First-principles data

According to r2SCAN+rVV10, La3SbO in Pm-3m has a theoretical E_gap of 0.0 eV.